## MgSc2Se4 in P21/c, ion: Mg, by: vacancy, directions: 1
a learned potential (on structures that it relaxed and DFT didn't) results
MLIP migration energy for vacancy-mediated Mg diffusion along the most favorable pathway: 0.55 eV

## OsCl3 in No. 193
r2SCAN+D3 results
enthalpy of formation: -0.56 eV atom⁻¹
experiment: OsCl3 (phase not stated): formation enthalpy -190.4 kJ/mol (298 K)

## InAlP2 in No. 8
HSE results
Nv*K* for holes (HSE06): 1.0
hole mass mh along the lowest-mass direction with the HSE06 hybrid functional: 0.38 m_e
largest principal hole effective mass (HSE06): 1.29 m_e
minimum vertical separation between the two highest valence bands near the VBM (HSE06): 0.05 eV
assured HSE06 complexity factor for holes: 1.0
assured DOS mass md* for holes from HSE06: 0.70 m_e

## Na3TlF6 in No. 14
a fit to the RPA's screening (on r2SCAN's bands) results
screening parameter: 1.37 Å⁻¹

## Sr12Al14O33 in No. 1
r²SCAN results
calculated density: 3.45 g cm⁻³
signed distance to the hull of all other phases (positive above): 13 meV atom⁻¹
crystal binding energy relative to isolated atoms: 6.07 eV atom⁻¹

## BiIn2O2F5 in No. 62
r2SCAN+rVV10 results
modulus of rigidity (G): 35 GPa
Young's modulus: 93 GPa

## Ba4CrGeS8 in No. 26
r²SCAN results
enthalpy of formation: -1.73 eV atom⁻¹

## Si7C7H in No. 164
r2SCAN+rVV10 results
theoretical ΔE (lowest direct gap − fundamental gap, free-standing 1L): 0.52 eV
isolated-layer ionization energy IE (work function if metallic): 3.02 eV
vacuum-level shift from one side of a freestanding layer to the other: 0.00 eV
theoretical bandgap difference ΔEg (isolated layer minus bulk crystal): 0.00 eV
2D magnetization M2D of a freestanding layer: 0 μB per nm²